Computed values

When rock salt AlN with Sr on 12.5% of the cation sites and Ti on 12.5% of the cation sites (stress-free, one quasi-random Al36Sr6Ti6N48 cell) is calculated with PBEsol (remark: not checked against measurements), the lattice parameter a is 4.303 angstrom.
When perovskite CaTiO3 with 4 Na for Ca and 4 Ta for Ti in 8 formula units (one quasi-random cell, stress-free, space group P1, pseudocubic axes a ≤ b ≤ c) is calculated with PBEsol (remark: not checked against measurements), the lattice parameter a is 3.840 angstrom, the lattice parameter b is 3.852 angstrom, the unit-cell dimension c is 3.859 angstrom and the V$_{cell}$/Z is 57.07 Å3.
We ran r²SCAN+rVV10 on Fe-doped rocksalt GaN with 4.17% of the cation sites substituted (stress-free, one quasi-random Ga46Fe2N48 cell) (remark: not checked against measurements) and found that its lattice parameter a is 4.212 angstrom.
We ran PBEsol on Be/Zr co-doped rocksalt GaN with 16.7% Be and 16.7% Zr on the cation sites (stress-free, one quasi-random Ga32Be8Zr8N48 cell) (remark: not checked against measurements) and found that its lattice parameter a is 4.318 angstrom.